Computed values

Within GGA-PBEsol, Li2CdGeSe2Te2 [Aem2] is found to have an energy relative to the Fmm2 order of 84.30 meV/atom.
Cs₂SnBrCl₃I₂ [Aem2] was studied in DFT-LDA (remark: doubtful: it includes the strain energy of another functional's geometry), where its energy relative to the Fmm2 order equals 8.531 meV/atom.